DFT results

compound  system  method  remark  difference in gas-referenced transition-state energy between the covered and clean surfaces (covered − clean) [eV]
formation of CH2* and O* from HCHO* on the Mo(110) slab with EtCp preadsorbed at a surface density of 2.3 nm⁻²  lateral cell area: 1.75 nm²  rev-vdW-DF2  this method missed its lab check on clean surfaces' barriers; the clean surface's cell may differ in width  0.11
reaction Ru(dmbd)(CO)3* → Ru(CH3C(CH)C(CH2)CH3)(CO)3* + H* on Ru(10-15) precovered with 1.2 dmbd per nm²  1.69 nm² cell, dmbd: 2,3-dimethylbutadiene  optB88-vdW//rev-vdW-DF2  the same calculation in rev-vdW-DF2 missed its lab check on clean surfaces' barriers; the clean surface was searched harder than the layer; it binds differently on the clean surface  0.69